## H-covered Si(110), reaction Si2H6(g) + H* → SiH3* + SiH4(g) (exchange with a surface group; the molecule's Si atom gives one of its own H atoms to the leaving group, and takes the surface's) at a surface Si atom, 1.25 nm² cell
RPBE//r2SCAN+rVV10 results
remark: not checked against measurements
barrier height referenced to the adsorbed state: 1.75 eV
E_TS − E(separated reactants): 1.87 eV
backward barrier from the adsorbed products: 1.69 eV
ΔE‡_overall, largest rise from any state to a subsequent one, desorption step included: 1.87 eV

## gas-phase dissociation StBu⁻ → tBu + S⁻, parent molecule: tert-butanethiyl radical
ωB97M-V//ωB97X-D3(BJ) results
remark: not checked against measurements
E_diss at 0 K: 2.90 eV

## Mg-doped wurtzite ZnO with Mg on 16.7% of cation sites, (0001) thin film under -3% biaxial strain, one quasirandom Zn40Mg8O48 supercell, monodomain state
DFT (PBEsol) results
remark: the same calculation in r2SCAN+rVV10 missed its lab check
effective piezoelectric coefficient d33,f of a clamped film along the film normal: 3.56 pm/V

## perovskite-phase SrTiO3 with Zr occupying 1 of the Ti sites in 4 formula units, epitaxial (110) film, -2% in-plane biaxial strain, P1 symmetry
r2SCAN+rVV10 results
remark: not checked against measurements; for one orientation of the dopants
average Sr bond length: 2.697 Å
shortest Sr bond length: 2.501 Å
ECN of Sr: 10.3
maximum atomic displacement of Sr relative to its ideal position: 0.10 Å
average Zr bond length: 2.051 Å
shortest Zr bond length: 2.030 Å

## Al(N(CH3)2)2I adsorbate on the aluminum-terminated (110) face of gamma-TiAl
rev-vdW-DF2 results
remark: this method missed its lab check
chemisorption or physisorption energy (negative if bound): -2.92 eV
E_f [Al(s)/CH4(g)/NH3(g)/HI(g)/H2(g) references]: -0.62 eV

## hydrogen interstitial near the interface between monoclinic HfO2(001) and amorphous SiO2, 5.6 Å into the monoclinic HfO2 from interface 2, bonded to 1 O at charge +1, bonded to 3 Hf at charge -1, Fermi level at the VBM of monoclinic HfO2, against H2 molecules
HISS results
remark: one site in one model; its depth differs with its charge; not checked against measurements
E_f (q = -1): 5.93 eV

## gaseous Ti(OH)3⁺, cation of: trihydroxotitanium
ωB97M-V//ωB97X-D3(BJ) results
spin multiplicity of the lowest electronic state: 1

## clean InP(110) surface, reaction Ga(CH3)3(g) → Ga(CH3)2* + CH3* (dissociative adsorption; Ga(CH3)2 goes to the P atom and CH3 to the In atom) at two bonded surface atoms (bare In and bare P), simulation cell of area 1.47 nm²
rev-vdW-DF2//r2SCAN+rVV10 results
remark: not checked against measurements
energy of adsorption of the unreacted species (exothermic taken as negative): -1.03 eV
reaction energy ΔE (separated reactants → product): -1.11 eV

## surface reaction CH2CHCCH2_ads → CH2CCHCH_ads + H_ads on single-crystal Ir(111)
RPBE//rev-vdW-DF2 results
forward activation barrier from the adsorbed reactant: 0.72 eV

## the gas-phase ion-pair formation e⁻ + SbH2I → SbHI⁺ + H⁻ + e⁻
CCSD(T)//ωB97X-D3(BJ) results
remark: not checked against measurements
thermodynamic threshold energy at 0 K: 9.98 eV

## Au (fcc) GB Σ9 (111)/(-1-15) (asymmetric tilt about [1-10])
r2SCAN meta-GGA results
remark: this method missed its lab check
E_GB: 0.31 J/m2
area-normalized excess volume: 0.31 Å

## uncharged 180° domain wall in a CuInP2S6-type monolayer of CuInP2Se6, at +4% biaxial strain, started between two rows of mobile ions, two walls per 4 cells
r2SCAN+rVV10 results
remark: not checked against measurements; the wall may be at a saddle, and functionals differ widely
domain wall formation energy (< 0 when stripe domains are lower in energy): -14.31 meV/Å
wall width (from the steepest gradient between rows): 5.8 Å
maximum polar displacement between domain walls normalized to the single-domain value: 1.02

## surface step SiHOC(CH3)(CHC(CH3)(O))* → SiOC(CH3)(CHC(CH3)(O))* + H* on the Rh(111) surface
optB88-vdW//rev-vdW-DF2 results
remark: the same calculation in rev-vdW-DF2 missed its lab check
forward activation barrier from the adsorbed reactant: 0.28 eV

## AlMe adsorbed on bare Cu(111), coverage 1.14 per nm², intact
rev-vdW-DF2 results
shortest interfacial Al-Cu bond, adsorbate Al to substrate Cu: 2.42 Å

## 4H-silicon carbide (space group P63mc, No. 186), missing silicon atom, 4H polytype, charge -1, spin 3/2, on the hexagonal site of Si, about C3v symmetry, nucleus: Si with 4 C at 1.84 to 1.90 Å, 1.84 Å from the atom with the most spin, mean of 3 alike
r2SCAN on HSE06 geometries results
remark: the isotropic part lacks core polarization
isotropic ²⁹Si hyperfine parameter A_iso: 7.99 MHz
anisotropic ²⁹Si hyperfine constant b (A∥ = a + 2b): -0.12 MHz

## a-HfO2 with a surface OH coverage of 6.7 per nm², reaction WF6 → WF5* + F*, surface cell area 1.19 nm², p = 10 Pa
transition-state theory on HSE06-D3(BJ)//r2SCAN+rVV10 results
remark: r2SCAN+rVV10 missed its lab check on sticking probabilities; a higher saddle may lie on the way; includes a rearrangement of the surface; one patch of a glass that a learned potential made; other bonds change too
lg(k/s⁻¹) for the reaction starting from the adsorbed state, 250 °C: 6.3

## 6-monolayer-thick MoS2 film stacked AbA/BcB/AbA/BcB/AbA/BcB from bottom to top, stacking listed bottom to top, anions in uppercase
rev-vdW-DF2 with spin-orbit coupling results
remark: not checked against measurements
proportion of the valence-band-edge state localised in layer 6 from the bottom: 3 %
CBM energy at 0.56 of the distance from Γ to K, referenced to the top-surface vacuum level: -4.644 eV
layer 1 contribution to the CBM (layers counted from the bottom): 6 %
layer 2 contribution to the CBM (layers counted from the bottom): 15 %
layer 3 contribution to the CBM (layers counted from the bottom): 30 %
layer 4 contribution to the CBM (layers counted from the bottom): 23 %

## the aqueous reaction HF + SiH2(OH)(SiH2SiH3) → SiH2F(OH) + Si2H6, undissociated molecules at 1 mol/L in pure water, no explicit solvent
ωB97M-V/SMD//B3LYP-D4 results
remark: checked against only a few measurements; the continuum hydrates HF too weakly
change in Gibbs energy on reaction at 25 °C: -149.0 kJ mol⁻¹
electronic reaction energy: -141.8 kJ mol⁻¹

## a-InGaZnO4 at a low density of 5.53 g/cm³, O atom (bonded to 2 In and 1 Ga at 1.83 to 2.16 Å), defect-free, melt-quenched sample 3
HSE06 on r2SCAN geometries results
remark: such values missed their lab check; a learned potential made the glass
¹⁷O C_Q: 5.97 MHz

## the gas-phase reaction [BCl2(SMe)]2 → 2 BCl2(SMe)
r2SCAN-D4//PBE0-D3(BJ) results
remark: not checked against measurements
ΔH_diss at 298 K: 31.5 kJ mol⁻¹

## gaseous trimethylgallium (GaMe3), C atom (bonded to 3 H and Ga; one of 3 alike), single molecule in vacuum
PBEsol ΔSCF on r2SCAN+rVV10 geometries results
remark: its lab check passed, but lacked some of these elements
vacuum-referenced C 1s core-level binding energy calibrated against one experimental peak: 289.67 eV
C 1s CLS relative to C coordinated to 4 H in an isolated CH4 molecule: -1.17 eV

## gas-phase dissociation Se(vinyl) → Se + C2H3
PBE0-D3(BJ)//ωB97X-D3(BJ) results
remark: not checked against measurements
energy required to break the bond at T = 0 K: 3.27 eV

## substitutional B at a top-layer Ru site of Al/Ru-terminated RuAl(110), off-site relaxation of B
RPBE on rescaled rev-vdW-DF2 geometries results
remark: the same calculation in rev-vdW-DF2 missed its lab check on pure metals
substitutional impurity formation energy (μ_B set by gaseous BH3 minus 3/2 H2, μ_Ru by bulk solid Ru): 0.03 eV
segregation energy relative to the equivalent site 4.2 Å below the surface (negative if this site is favored): -1.32 eV

## the aqueous cleavage of the Ge-Si bond of Ge(OSiH3)(SiH3)2-SiH3 (a cluster model of SiGe under its native oxide) by HF2⁻, 3 further explicit waters, etchant at 1 mol/L, associative path
LC-ωPBE-D3(BJ)/SMD//B3LYP-D4 results
remark: this method missed its lab check
complexation free energy at 25 °C (reactant complex minus separated reactants): 32.6 kJ mol⁻¹
G_rel of the 1st TS (Ge–F formation with 2-fold H transfer, 25 °C, separated reactants as reference): 40.0 kJ mol⁻¹
Gibbs free energy of the intermediate (adduct) relative to the separated reactants at 25 °C: 40.3 kJ mol⁻¹
Gibbs energy of the second transition state relative to the separated reactants (Ge-F forms, Ge-Si breaks and 2 H transfers, 25 °C): 165.6 kJ/mol
ΔG_PC relative to isolated reactants (T = 25 °C): 4.0 kJ mol⁻¹